Computed values

HSE06 on r²SCAN geometries run on low-density amorphous InGaZnO₄ (5.24 g/cm³), O atom (bonded to 1 In, 1 Ga and 1 Zn; 2.59 Å from the defect) at an O vacancy (charge 0; the missing O was bonded to 2 Ga and 2 Zn; nearest metals Ga at 1.5 Å, Ga at 1.6 Å, Zn at 2.5 Å, Zn at 3.3 Å and Zn at 3.6 Å) (remark: such values missed their lab check; a learned potential made the glass) finished: C_Q (e²qQ/h) of ¹⁷O = 5.57 MHz